DFT results

1. 3C-SiC, Si-site Zn, 3C polytype, charge +1, spin 3/2, about Td symmetry, nucleus: C with 3 Si at 1.87 Å and 1 Zn at 2.07 Å, with the most spin, mean of 4 alike: PBEsol on HSE06 geometries isotropic ¹³C hyperfine coupling a 7.50 MHz, axial ¹³C hyperfine coupling b (A∥ = a + 2b) 8.36 MHz, net spin on the atom (in its Voronoi cell) 0.328 electrons